Simulation summary

Fe₅Ga₃ [Cmmm, No. 65] was studied in rMS-RPBEl, where its density of electronic states g(E) within roughly 0.2 eV on either side of the Fermi level equals 0.748 states/eV per atom, its degree of spin polarisation around E_F equals -37.90 % and its largest local magnetic moment (spin contribution) equals 2.483 μB.

SrScS₂ [R-3m, No. 166] (in the unit cell of CaScS₂) was studied in r²SCAN, where its density of electronic states g(E) within roughly 0.2 eV on either side of the Fermi level equals 0.391 states/eV per atom, its ⟨v_F⟩ equals 5.591 10⁵ m/s, its isotropic shear modulus μ (Hill approximation) equals 61.07 GPa, its Hill-averaged Young's modulus equals 154.2 GPa, its elastic stiffness c11 equals 178.6 GPa and its elastic stiffness c12 equals 54.78 GPa.